Task: estimate the r2SCAN result for La2RhN3 (space group Immm).
Answer: reflectance (λ = 450 nm) 37 %, reflectance (λ = 550 nm) 33 %, reflectance (λ = 633 nm) 30 % and reflectance (λ = 650 nm) 30 %